EAM (force field) gives WMo in Cmme (at 3 GPa) a lowest Γ-point phonon frequency excluding acoustic modes (imaginary reported as negative) of 103.0 cm-1.
PBE gives BaSrHfPbO$_6$ in F$\bar{4}$3m a lowest Γ-point phonon frequency excluding acoustic modes (imaginary reported as negative) of -153.5 cm-1.
PBE gives an ultrathin sheet of boron nitride (BN) (biaxial in-plane strain ε = -1%) a lowest Γ-point phonon frequency excluding acoustic modes (imaginary reported as negative) of 797.7 cm-1.
PET-OMat-S (machine-learned potential) gives ordered Sc$_{0.75}$Al$_{0.25}$N in C2/m a lowest Γ-point phonon frequency excluding acoustic modes (imaginary reported as negative) of 180.1 cm-1.
r2SCAN gives InAlPBi in Pmm2 a lowest Γ-point phonon frequency excluding acoustic modes (imaginary reported as negative) of 55.30 cm-1.
PET-OMat-S (machine-learned potential) predicts that Mn$_6$SSe$_4$Te in P3m1 has a lowest Γ-point phonon frequency excluding acoustic modes (imaginary reported as negative) of 16.08 cm-1.
PET-MAD-S 1.6 (machine-learned potential) gives In$_2$Ga$_5$As$_7$ in Cm (Cm ordered phase, 48% dissimilar pairs) a lowest Γ-point phonon frequency excluding acoustic modes (imaginary reported as negative) of 49.67 cm-1.
SevenNet-l3i5 (machine-learned potential) predicts that ScPb2SbO6 in Fm-3m has a lowest Γ-point phonon frequency excluding acoustic modes (imaginary reported as negative) of -124.6 cm-1.
SevenNet-l3i5+D3(BJ) (machine-learned potential) predicts that ordered Sc$_{0.5}$Al$_{0.5}$BN$_2$ in P$\bar{4}$2m has a lowest Γ-point phonon frequency excluding acoustic modes (imaginary reported as negative) of 211.6 cm-1.
PET-OMat-S (machine-learned potential) predicts that ordered Ge$_{0.25}$Si$_{0.75}$O$_2$ in Immm (+1.5% biaxial strain parallel to (010)) has a lowest Γ-point phonon frequency excluding acoustic modes (imaginary reported as negative) of 188.8 cm-1.
PBE gives lanthanum yttrium oxide (LaYO$_3$) in P3m1 a lowest Γ-point phonon frequency excluding acoustic modes (imaginary reported as negative) of 112.7 cm-1, a relative permittivity ε$_r$ (electronic contribution, averaged over directions) of 4.610 and a polarization-averaged long-wavelength refractive index of 2.147.
PET-OMAD-S (machine-learned potential) gives ordered In$_{0.5}$Ga$_{1.5}$SbN$_3$ in P3m1 a lowest Γ-point phonon frequency excluding acoustic modes (imaginary reported as negative) of -28.37 cm-1.
PBE predicts that ScInO$_3$ in R3c has a lowest Γ-point phonon frequency excluding acoustic modes (imaginary reported as negative) of 132.5 cm-1.
PET-OMat-S (machine-learned potential) gives AgIn in P$\bar{6}$m2 a lowest Γ-point phonon frequency excluding acoustic modes (imaginary reported as negative) of 72.35 cm-1.
EAM (force field) predicts that Ta$_3$Mo$_2$ in Fmmm has a lowest Γ-point phonon frequency excluding acoustic modes (imaginary reported as negative) of 57.99 cm-1.
PET-MAD-S 1.6 (machine-learned potential) gives titanium monosilicide (TiSi) in Cmmm (-1.6% strain applied along the [001] axis) a lowest Γ-point phonon frequency excluding acoustic modes (imaginary reported as negative) of 154.2 cm-1.